Computed values

Calculations on the (11-20) face of SrCoRuO₆ (space group #149) (2 O termination above O, from the bulk band edges) with r2SCAN+U yield an ionisation energy of 6.35 eV.